DFT results

optB86b-vdW on r2SCAN geometries predicts that interstitial nickel diffusion in Ta in Im-3m (remark: not checked against measurements) has a formation energy of the highest transition state for Ni migration, referenced to bulk Ni of 2.68 eV.
PBEsol + defect scattering theory predicts that a substitutional yttrium atom (Y_Nb) in Nb in Im-3m has a dilute-limit defect resistivity per at.% of 3.44 μΩ cm per at.%.
BEEF-vdW on rescaled rev-vdW-DF2 geometries predicts that Ti in place of one Si atom 2.3 Å below the Mo/Si-terminated tetragonal MoSi2(110) surface (remark: the same calculation in rev-vdW-DF2 missed its lab check on pure metals) has an E_sub (Ti replacing Si, solid Ti and Si as references) of 0.64 eV and a solute segregation energy (zero at the corresponding site 4.5 Å deep, negative where this site is more stable) of -0.25 eV.
r2SCAN+rVV10 predicts that Rh4/Mo(110) (lowest-energy flat-lying configuration) has a shortest intracluster Rh–Rh distance of 2.76 angstrom, a nearest-neighbour distance to surface Mo of 2.42 angstrom, a Σq_Bader over the cluster atoms of -2.40 e, a μ_spin(cluster), Hirshfeld of 0.0 Bohr magnetons and an energy to detach the cluster from the support with its shape held frozen (positive if bound) of 20.08 eV.